WZnSe$_4$ (#30) was studied in MS-PBEl, where its density of states N(E) averaged over approximately E$_F$ ± 0.4 eV equals 0.392 states/eV per atom. Co$_6$TaSi$_6$ (#191) was studied in GGA-PBEsol, where its density of states N(E) averaged over approximately E$_F$ ± 0.4 eV equals 0.623 states/eV per atom, its G$_{Hill}$ equals 151.7 GPa, its E$_{Hill}$ equals 374.7 GPa, its elastic stiffness constant C$_{11}$ equals 423.3 GPa, its elastic stiffness constant C$_{12}$ equals 117.2 GPa and its elastic stiffness constant C$_{13}$ equals 126.8 GPa. Within r2SCAN+SOC, ZnPtRhNb (#119) is found to have a density of states N(E) averaged over approximately E$_F$ ± 0.4 eV of 0.442 states/eV per atom. Within MGGAC, Al$_{12}$Ni (#204) is found to have a density of states N(E) averaged over approximately E$_F$ ± 0.4 eV of 0.364 states/eV per atom.